Calculated properties

Task: estimate the PET-OMat-S (machine-learned potential) result for Mo4Re in C2/m (-1% biaxial strain in the (001) plane).
Answer: volume 15 Å3/atom

Q: What does r2SCAN give for orthorhombic CdSbSnBr in Pmmn, no. 59 (uniaxially strained by -0.75% along [010])?
A: The density of states within about 0.2 eV of the Fermi energy is 0.243 states/eV per atom.